{"compound": "surface-hydroxylated m-ZrO₂(1̄11) (4.5 OH_br/nm²)", "system": "Cl atom (in Cl4Ta; bonded to Ta, and to Zr of the surface; accepting an H bond from O; Cl-Ta 2.63 Å, Cl-surface Zr 2.75 Å) of the adsorbed product of the step O-H* + TaCl5 → O-TaCl4* + HCl, adsorbed at a surface density of 0.75 × 10¹⁴ per cm²", "method": "PBEsol ΔSCF on r2SCAN+rVV10 geometries", "remark": "not checked against measurements; the product may have lower forms", "Cl 2p3/2 core-level shift vs. the mean of the 5 Cl atoms bonded to Ta in gas-phase TaCl₅ [eV]": -2.82}
{"compound": "clean 4H-SiC (112̄0)", "system": "Cl atom (bonded to Hf; Cl-Hf 2.33 Å) of intact adsorbed HfCl4, adsorbed at a surface density of 0.93 × 10¹⁴ per cm²", "method": "PBEsol ΔSCF on r2SCAN+rVV10 geometries", "remark": "not checked against measurements", "Cl 2p3/2 BE shift (reference: Cl attached to Hf in HfCl₄ vapor) [eV]": -1.62}
{"compound": "OH-terminated amorphous Ta₂O₅ (4.7 OH nm⁻²)", "system": "Cl atom (in AlCl2; bonded to Al) of the adsorbed product of the step O-H* + AlCl3 → O-AlCl2* + HCl, adsorbed at a surface density of 0.79 × 10¹⁴ per cm²", "method": "PBEsol ΔSCF on r2SCAN+rVV10 geometries", "remark": "not checked against measurements; one small patch, and a learned potential made the glass; the surface is metastable, as it has a lower form; the product may have lower forms", "Cl 2p3/2 BE shift (reference: Cl attached to Al in AlCl₃ vapor) [eV]": -3.50}
{"compound": "bare monoclinic HfO2(-111)", "system": "Cl atom (in Cl3Ti; bonded to Ti, and to Hf of the surface) of the adsorbed product of the step TiCl3* → TiCl2* + Cl* (earlier: TiCl4 dissociates at its bond to Cl), coverage 0.76 per nm²", "method": "r2SCAN ΔSCF on r2SCAN+rVV10 geometries", "remark": "not checked against measurements; the product may have lower forms", "Cl 2p3/2 BE shift (reference: Cl attached to Ti in TiCl₄ vapor) [eV]": -1.43, "ΔBE_initial(Cl 2p3/2) vs. Cl bonded to Ti in TiCl₄(g) [eV]": -0.30, "core-hole screening part of the Cl 2p3/2 CLS relative to Cl bonded to Ti in an isolated TiCl₄ molecule [eV]": -1.13}
{"compound": "hydroxylated wurtzite-phase ZnO(101̄0) carrying 3.0 terminal and 3.0 bridging OH with 3.0 co-adsorbed H₂O per nm²", "system": "Cl atom (in ClMoO2; bonded to Mo) of reacted MoO2Cl2 (split into ClHMoO3 (with OH from the slab, with no bond to the surface) and Cl (on Zn)), adsorbed at a surface density of 0.75 × 10¹⁴ per cm²", "method": "HSE06 ΔSCF on r2SCAN+rVV10 geometries", "remark": "not checked against measurements; other products may be lower", "Cl 2p3/2 BE shift (reference: Cl attached to Mo in MoO₂Cl₂ vapor) [eV]": -1.95}
{"compound": "bixbyite Y₂O₃ exposing an adsorbate-free (111) plane", "system": "Cl atom (in Cl3Hf; bonded to Hf) of reacted HfCl4 (split into Cl3Hf (on O and Y) and Cl (on Y)), adsorbed at a surface density of 0.52 × 10¹⁴ per cm²", "method": "r2SCAN ΔSCF on r2SCAN+rVV10 geometries", "remark": "not checked against measurements; other products may be lower", "Cl 2p3/2 BE shift (reference: Cl attached to Hf in HfCl₄ vapor) [eV]": -3.53, "ΔBE_initial(Cl 2p3/2) vs. Cl bonded to Hf in HfCl₄(g) [eV]": -2.56, "core-hole screening part of the Cl 2p3/2 CLS relative to Cl bonded to Hf in an isolated HfCl₄ molecule [eV]": -0.97}
{"compound": "clean Cu(100)", "system": "Cl atom (bonded to 4 Cu of the surface) of the adsorbed product of the step SiH2Cl2 → SiH2Cl* + Cl*, adsorbed at a surface density of 0.99 × 10¹⁴ per cm²", "method": "RPBE ΔSCF on r2SCAN+rVV10 geometries", "remark": "not checked against measurements; the product may have lower forms", "Cl 2p3/2 BE shift (after adding the work function of the surface without adsorbates, reference: Cl attached to Si in SiH₂Cl₂ vapor) [eV]": -3.26}
{"compound": "clean Au(111)", "system": "Cl atom (in Cl4Mo; bonded to Mo; Cl-Mo 2.25 Å) of the adsorbed product of the step MoCl5 → MoCl4* + Cl*, adsorbed at a surface density of 0.86 × 10¹⁴ per cm²", "method": "PBEsol ΔSCF on r2SCAN+rVV10 geometries", "remark": "not checked against measurements; the real surface's full reconstruction is left out; the product may have lower forms", "Cl 2p3/2 BE shift (after adding the work function of the surface without adsorbates, reference: Cl attached to H in HCl vapor) [eV]": -4.26}
{"compound": "OH-terminated amorphous SiO₂ (4.1 OH nm⁻²)", "system": "Cl atom (in Cl2Mo; bonded to Mo; Cl-Mo 2.27 Å) of the adsorbed product of the step O-H* + (O)2MoCl3* → (O)3MoCl2* + HCl (earlier: MoCl5 binds at O-H and loses Cl as HCl, then the grafted group loses Cl as HCl to another O-H), adsorbed at a surface density of 0.69 × 10¹⁴ per cm²", "method": "PBEsol ΔSCF on r2SCAN+rVV10 geometries", "remark": "not checked against measurements; one small patch, and a learned potential made the glass; the surface is metastable, as it has a lower form; the product may have lower forms", "Cl 2p3/2 BE shift (reference: Cl attached to H in HCl vapor) [eV]": -2.61}
{"compound": "clean Ti(0001)", "system": "Cl atom (bonded to 3 Ti of the surface) of reacted SiMe3Cl (split into C3H7Si (on Ti), 2 × H (on Ti) and Cl (on Ti)), adsorbed at a surface density of 0.84 × 10¹⁴ per cm²", "method": "r2SCAN ΔSCF on r2SCAN+rVV10 geometries", "remark": "not checked against measurements; other products may be lower", "core-level Cl 2p3/2 binding-energy shift (relative to Cl bonded to Si in gaseous SiMe3Cl, after adding the adsorbate-free surface's work function) [eV]": -1.16, "initial-state part of the Cl 2p3/2 shift (relative to Cl bonded to Si in gaseous SiMe3Cl, after adding the adsorbate-free surface's work function) [eV]": 1.94, "final-state (screening) part of the Cl 2p3/2 shift (relative to Cl bonded to Si in gaseous SiMe3Cl, after adding the adsorbate-free surface's work function) [eV]": -3.10}
{"compound": "clean Al(111)", "system": "Cl atom (in Cl3W; bonded to W, and to Al of the surface; one of 3 alike) of the adsorbed product of the step WCl4* → WCl3* + Cl* (earlier: WCl5 dissociates at its bond to Cl), adsorbed at a surface density of 0.91 × 10¹⁴ per cm²", "method": "r2SCAN ΔSCF on r2SCAN+rVV10 geometries", "remark": "not checked against measurements; the product may have lower forms", "Cl 2p3/2 BE shift (after adding the work function of the surface without adsorbates, reference: Cl attached to H in HCl vapor) [eV]": -4.35, "Cl 2p3/2 BE shift, initial-state part (adsorbate-free surface WF added, reference: Cl bonded to H in gas-phase HCl) [eV]": -0.57, "electronic relaxation part of the work-function-corrected chlorine 2p3/2 XPS shift vs. Cl attached to H in HCl vapour (Φ of the adsorbate-free surface added) [eV]": -3.78}
{"compound": "clean Pt(111)", "system": "Cl atom (in Cl4W; bonded to W; one of 3 alike) of the adsorbed product of the step WCl5 → WCl4* + Cl*, adsorbed at a surface density of 0.94 × 10¹⁴ per cm²", "method": "RPBE ΔSCF on r2SCAN+rVV10 geometries", "remark": "not checked against measurements; the program warned about the relaxation's electronic state; the product may have lower forms", "Cl 2p3/2 BE shift (after adding the work function of the surface without adsorbates, reference: Cl attached to H in HCl vapor) [eV]": -3.75}
{"compound": "fluorinated anatase TiO₂(101) bearing F at 5.2 terminal and 5.2 bridging sites per nm²", "system": "Cl atom (bonded to Hf; one of 4 alike) of intact adsorbed HfCl4, adsorbed at a surface density of 0.86 × 10¹⁴ per cm²", "method": "r2SCAN ΔSCF on r2SCAN+rVV10 geometries", "remark": "not checked against measurements", "Cl 2p3/2 BE shift (reference: Cl attached to Hf in HfCl₄ vapor) [eV]": -1.68, "ΔBE_initial(Cl 2p3/2) vs. Cl bonded to Hf in HfCl₄(g) [eV]": -0.70, "core-hole screening part of the Cl 2p3/2 CLS relative to Cl bonded to Hf in an isolated HfCl₄ molecule [eV]": -0.98}
{"compound": "bare AlN(101̄0) surface", "system": "Cl atom (bonded to 2 Al of the surface) of reacted Si2Cl6 (split into Cl4Si2 (on Al and N) and 2 × Cl (on Al)), adsorbed at a surface density of 1.08 × 10¹⁴ per cm²", "method": "PBEsol ΔSCF on r2SCAN+rVV10 geometries", "remark": "not checked against measurements; other products may be lower", "Cl 2p3/2 BE shift (reference: Cl attached to Si in Si₂Cl₆ vapor) [eV]": -1.95}
{"compound": "(2×1)-reconstructed Ge(100) surface with one Ge–OH and one Ge–H per dimer, all Ge–OH on the same side of the row", "system": "Cl atom (in Cl5Si2; bonded to Si; one of 5 alike) of the adsorbed product of the step O-H* + Si2Cl6 → O-Si(SiCl3)Cl2* + HCl (SiCl3 = trichlorosilyl), adsorbed at a surface density of 0.78 × 10¹⁴ per cm²", "method": "r2SCAN ΔSCF on r2SCAN+rVV10 geometries", "remark": "not checked against measurements; the product may have lower forms", "Cl 2p3/2 BE shift (reference: Cl attached to Si in Si₂Cl₆ vapor) [eV]": -1.15, "ΔBE_initial(Cl 2p3/2) vs. Cl bonded to Si in Si₂Cl₆(g) [eV]": -0.20, "core-hole screening part of the Cl 2p3/2 CLS relative to Cl bonded to Si in an isolated Si₂Cl₆ molecule [eV]": -0.95}
{"compound": "MgO(111) after surface hydroxylation, with 13.1 OH/nm² in bridging positions", "system": "Cl atom (bonded to Si; accepting 2 H bonds from O; Cl-Si 2.39 Å) of intact adsorbed SiH2Cl2, adsorbed at a surface density of 1.09 × 10¹⁴ per cm²", "method": "PBEsol ΔSCF on r2SCAN+rVV10 geometries", "remark": "not checked against measurements; at best metastable, as a reacted form is lower; a bond of the surface opens", "Cl 2p3/2 BE shift (reference: Cl attached to Si in SiH₂Cl₂ vapor) [eV]": -5.31}
{"compound": "clean W(110)", "system": "Cl atom (bonded to Al, and to W of the surface) of intact adsorbed AlMe2Cl, adsorbed at a surface density of 0.88 × 10¹⁴ per cm²", "method": "r2SCAN ΔSCF on r2SCAN+rVV10 geometries", "remark": "not checked against measurements; at best metastable, as a reacted form is lower", "core-level Cl 2p3/2 binding-energy shift (relative to Cl bonded to Al in gaseous AlMe2Cl, after adding the adsorbate-free surface's work function) [eV]": -1.49, "initial-state part of the Cl 2p3/2 shift (relative to Cl bonded to Al in gaseous AlMe2Cl, after adding the adsorbate-free surface's work function) [eV]": 1.57, "final-state (screening) part of the Cl 2p3/2 shift (relative to Cl bonded to Al in gaseous AlMe2Cl, after adding the adsorbate-free surface's work function) [eV]": -3.06}
{"compound": "bare Ta(110)", "system": "Cl atom (in Cl3Ta; bonded to Ta) of reacted TaCl5 (split into Cl3Ta (on Ta) and 2 × Cl (on Ta)), coverage 0.81 per nm²", "method": "RPBE ΔSCF on r2SCAN+rVV10 geometries", "remark": "not checked against measurements; other products may be lower", "ΔEB(Cl 2p3/2) + Φ(adsorbate-free surface), relative to the average over 5 Cl bonded to Ta in gaseous TaCl₅ [eV]": -2.52}
{"compound": "bare CoSi₂(111) slab whose topmost trilayer is Si–Co–Si", "system": "Cl atom (bonded to Mo, and to Si and Co of the surface; one of 2 alike) of intact adsorbed MoCl5, adsorbed at a surface density of 0.91 × 10¹⁴ per cm²", "method": "RPBE ΔSCF on r2SCAN+rVV10 geometries", "remark": "not checked against measurements; at best metastable, as a reacted form is lower", "Cl 2p3/2 BE shift (after adding the work function of the surface without adsorbates, reference: Cl attached to H in HCl vapor) [eV]": -3.52}
{"compound": "β-Si3N4(0001) with 6.0 F and 6.0 NH per nm²", "system": "Cl atom (bonded to Zr; one of 4 alike) of intact adsorbed ZrCl4, coverage 0.67 per nm²", "method": "HSE06 ΔSCF on r2SCAN+rVV10 geometries", "remark": "not checked against measurements", "Cl 2p3/2 BE shift (reference: Cl attached to Zr in ZrCl₄ vapor) [eV]": -1.40}
{"compound": "Si(100)-(2×1), with one OH and one H on each dimer, and every OH on the same side of the row", "system": "Cl atom (in Cl3Sn; bonded to Sn; accepting an H bond from O; one of 3 alike) of reacted SnCl4 (split into Cl3Sn (on Si) and Cl (on Si)), coverage 0.85 per nm²", "method": "PBEsol ΔSCF on r2SCAN+rVV10 geometries", "remark": "not checked against measurements; the surface is metastable, as it has a lower form; other products may be lower", "Cl 2p3/2 BE shift (reference: Cl attached to Sn in SnCl₄ vapor) [eV]": -2.92}
{"compound": "clean Ir(111)", "system": "Cl atom (bonded to W; Cl-W 2.31 Å) of intact adsorbed WCl6, adsorbed at a surface density of 0.98 × 10¹⁴ per cm²", "method": "r2SCAN ΔSCF on r2SCAN+rVV10 geometries", "remark": "not checked against measurements; at best metastable, as a reacted form is lower", "Cl 2p3/2 BE shift (after adding the work function of the surface without adsorbates, reference: Cl attached to W in WCl₆ vapor) [eV]": -2.28, "Cl 2p3/2 BE shift, initial-state part (adsorbate-free surface WF added, reference: Cl bonded to W in gas-phase WCl₆) [eV]": -0.30, "electronic relaxation part of the work-function-corrected chlorine 2p3/2 XPS shift vs. Cl attached to W in WCl₆ vapour (Φ of the adsorbate-free surface added) [eV]": -1.98}
{"compound": "clean NiSi(010) (Pnma setting, b the shortest axis)", "system": "Cl atom (bonded to In, and to Ni of the surface) of intact adsorbed InCl3, adsorbed at a surface density of 0.89 × 10¹⁴ per cm²", "method": "RPBE ΔSCF on r2SCAN+rVV10 geometries", "remark": "not checked against measurements; the thin slab distorts; the surface is metastable, as it has a lower form; partly dissociated, with a bond stretched by over 18%; at best metastable, as a reacted form is lower", "Cl 2p3/2 BE shift (after adding the work function of the surface without adsorbates, reference: Cl attached to In in InCl₃ vapor) [eV]": -3.04}
{"compound": "am-Al₂O₃ with a surface F concentration of 7.2 at./nm²", "system": "Cl atom (bonded to Ta, and to Al of the surface; Cl-Ta 2.62 Å, Cl-surface Al 2.19 Å) of intact adsorbed TaCl5, adsorbed at a surface density of 0.90 × 10¹⁴ per cm²", "method": "HSE06 ΔSCF on r2SCAN+rVV10 geometries", "remark": "not checked against measurements; one small patch, and a learned potential made the glass; the surface is metastable, as it has a lower form; a bond of the surface opens", "Cl 2p3/2 core-level shift vs. the mean of the 5 Cl atoms bonded to Ta in gas-phase TaCl₅ [eV]": 0.10}